Calculated properties

With r2SCAN+rVV10, we obtain for a free-standing (100) slab of tetragonal (P42/nmc) Hf0.5Zr0.5O2 with 8 cation layers (3.6 x 3.6 x 5.2 Å reference cell for hkl, interleaved Hf and Zr planes, top and bottom surfaces each with 1 HF adsorbed per 37 Å² cell) (remark: not checked against measurements) a total energy of the corresponding bulk phase relative to the bulk m-phase (P21/c) of 94.5 meV per cation.
With r2SCAN+rVV10, we obtain for a substrate-free ZrO2 film 5 cation layers thick, cut parallel to the (111) plane of the cubic Fm-3m crystal (F substituted for O at 2 F per O, 2 O replaced per 45 Å² on each face) (remark: not checked against measurements) a total energy of the corresponding bulk phase relative to the bulk m-phase (P21/c) of 138.1 meV per cation.
Calculations on a freestanding HfO2 membrane with (001) faces and 2 cation layers, derived from the polar oIII polymorph (Pca2_1) (c-axis polarization, 2 H2O added to each side of the slab, in-plane cell area 26 Å²) with r2SCAN+rVV10 (remark: not checked against measurements) yield a total energy of the corresponding bulk phase relative to the bulk m-phase (P21/c) of 44.8 meV per cation.